AgPbO2 (space group C2/m); DFT (r2SCAN); density: 8.07 g/cm³; energy above competing phases: 63 meV/atom; cohesive energy: 3.56 eV/atom
Lu$_2$SiBr$_2$ (space group P$\bar{3}$m1); r2SCAN+D4; density: 6.54 g/cm³; energy above competing phases: -8 meV/atom
AgZn4Te4Br (space group R3m); r2SCAN+rVV10; density: 5.61 g/cm³; energy above competing phases: 33 meV/atom; cohesive energy: 2.64 eV/atom
Zn$_2$SrP$_2$ (space group Pnma); DFT (r2SCAN); density: 4.66 g/cm³; cohesive energy: 3.12 eV/atom
LiSbTe$_2$ (space group R$\bar{3}$m); DFT (r2SCAN); density: 5.56 g/cm³; energy above competing phases: 26 meV/atom; cohesive energy: 2.67 eV/atom
Zr$_2$SiSb$_3$ (space group P2$_1$/m); DFT-PBEsol; density: 7.34 g/cm³; states at Fermi level: 0.28 per eV per atom
Cd(HCO$_2$)(OH) (space group Pmn2$_1$); DFT (r2SCAN); density: 3.97 g/cm³; energy above competing phases: 96 meV/atom; cohesive energy: 4.21 eV/atom
BeBaSiO$_4$ (space group Cm); DFT (r2SCAN); density: 4.14 g/cm³; energy above competing phases: 8 meV/atom; cohesive energy: 6.31 eV/atom
sulvanite-type VCu$_3$Se$_4$; DFT (r2SCAN); density: 5.32 g/cm³; energy above competing phases: -131 meV/atom; cohesive energy: 3.88 eV/atom
Cu3PS4 (space group I-42m); DFT (r2SCAN); density: 4.23 g/cm³; energy above competing phases: 6 meV/atom; cohesive energy: 3.73 eV/atom
In2O (space group P-3m1); HSE06+D3; density: 7.46 g/cm³; energy above competing phases: 351 meV/atom [experiment: In2O (phase not stated): density = 6.99 g/cm³]
ThSmN$_2$Br (space group Cmcm); DFT (r2SCAN); density: 7.29 g/cm³; energy above competing phases: 97 meV/atom
Co$_2$ThB$_2$C (space group I4/mmm); DFT (r2SCAN); density: 9.46 g/cm³; energy above competing phases: 10 meV/atom; cohesive energy: 6.32 eV/atom; states at Fermi level: 0.21 per eV per atom
InRbTe$_2$ (space group I4/mcm); r2SCAN+rVV10; density: 5.24 g/cm³; energy above competing phases: -83 meV/atom; cohesive energy: 3.00 eV/atom
ScLaO$_3$ (space group Imma); DFT (r2SCAN); density: 5.79 g/cm³; energy above competing phases: 16 meV/atom; cohesive energy: 7.11 eV/atom [experiment: ScLaO3 (perovskite, Pnma): density = 5.786 g/cm³ (from unit-cell volume)]
PN$_2$H (space group Cc); r2SCAN+rVV10; density: 2.63 g/cm³; energy above competing phases: 10 meV/atom; cohesive energy: 4.38 eV/atom